Computed values

We ran PBE+D3(BJ) on AuBiO2 in P4mm (on the lattice of AgBiO2) and found that its mean nearest-neighbor separation is 2.309 Å and its ⟨d⟩ from the Au site to its 4 NNs is 2.307 Å.
We ran DFT-PBE on cubic Sc3TiN4 in Pm-3m, #221 (on the lattice of YSc3N4) and found that its mean nearest-neighbor separation is 2.315 Å and its ⟨d⟩ from the Ti site to its 6 NNs is 2.315 Å.